Q: What does r2SCAN+rVV10 give for CrO2Cl2 adsorbed on hydroxylated α-Al2O3(0001), with 15.3 bridging OH per nm² (coverage 0.73 per nm², intact) (remark: the gap nearly closes, so it's sensitive to the cell and method)?
A: The minimum H-bond length, surface O-H···O (H···acceptor distance) is 2.06 angstrom, the largest Cr-O bond length change, adsorbed minus free molecule is 0.009 angstrom and the largest Cr-Cl bond length change, adsorbed minus free molecule is 0.008 angstrom.

Q: What does r2SCAN+rVV10 give for HNEt2 adsorbed on amorphous SiO2 with 4.1 OH per nm² (molecularly adsorbed at 0.69 per nm²) (remark: one small patch, and a learned potential made the glass; the surface is metastable, as it has a lower form; at best metastable, as a reacted form is lower in r2SCAN+rVV10)?
A: The d_min(H···N) for O-H···N hydrogen bonds donated by the surface is 1.52 angstrom, the largest C-N bond length change, adsorbed minus free molecule is 0.023 angstrom and the largest C-H bond length change, adsorbed minus free molecule is -0.014 angstrom.